tetragonal Re2Al (I4/mmm) by DFT (PBE) -> density of states within about 0.2 eV of the Fermi energy 0.451 states/eV per atom, average Fermi velocity 4.867 10⁵ m/s
orthorhombic ordered Sn0.375Si0.625 (Pmm2) by PET-OMat-S (machine-learned potential) -> bulk modulus B 60 GPa
trirutile cobalt tantalate by RPBE -> net spin moment 0.33 μ_B/atom
orthorhombic NbMnIrNi (Pmm2), uniaxial [100] strain of +1%, laterally clamped by DFT (PBEsol) -> theoretical band gap 0.00 eV